- Ba3I8Tl2 (P1): DD-r2SCANH with spin-orbit coupling calculated band gap 4.3 eV
- F2H2O2Si (P21/c): DFT-HSE06 calculated band gap 8.6 eV
- mixed-valence perovskite AuCl3Cs: DFT-HSE06 calculated band gap 1.0 eV
- Tl2GeF6 (thallium hexafluorogermanate) (R3): DFT-HSE06 calculated band gap 5.8 eV
- alpha-lithium oxide: DFT-HSE06 calculated band gap 6.7 eV; vs experimental value: band gap 8.0 eV (single crystal)
- C2Na2O6Zn (R-3): DFT-HSE06 calculated band gap 5.7 eV
- Be3Ge2MgO8 (P3): DFT-HSE06 calculated band gap 4.9 eV
- InNSr2 (Cmcm): DFT-r2SCAN calculated band gap 0.0 eV
- KTlO (C2/m): DFT-HSE06 calculated band gap 1.8 eV
- Na3AlF6 (sodium hexafluoroaluminate) (R3): DFT-HSE06 calculated band gap 9.2 eV
- Cl6GePb2 (P21/c): DFT-HSE06 calculated band gap 4.4 eV
- BaP2Pt2 (I4/mmm): DFT-PBEsol calculated band gap 0.0 eV